oxidation by aqueous H₂SO₅ of the Ge–H bond in SiGe modeled as a GeH(SiH₃)₂–H cluster (3 further explicit waters, etchant at 1 mol/L, its parts already together, one-step oxidation) was studied in LC-ωPBE-D3(BJ)/SMD//B3LYP-D4 (remark: this method missed its lab check; B3LYP-D4 and ωB97M-V disagree, so the saddle may be misplaced; ωB97M-V's barriers for Ge and SiGe are far above those from measured etch rates), where its Δ‡G at 25 °C (greatest increase from the reactants or any preceding local minimum) equals 146.1 kJ mol⁻¹ and its log₁₀(k_TST/s⁻¹) per bond (25 °C, [preassociated etchant] = 1 M) equals -12.8.

Within ωB97M-V/SMD//B3LYP-D4, the aqueous cleavage of the Si-C bond of Si(OH)2F-CH2SiH3 (a cluster model of SiC or SiCO) by OH⁻ with N(CH3)4⁺ (3 further explicit waters, etchant at 1 mol/L, its parts already together, associative path) (remark: this method missed its lab check) is found to have a Δ‡G at 25 °C (greatest increase from the reactants or any preceding local minimum) of 114.6 kJ mol⁻¹ and a log₁₀(k_TST/s⁻¹) per bond (25 °C, [preassociated etchant] = 1 M) of -7.3.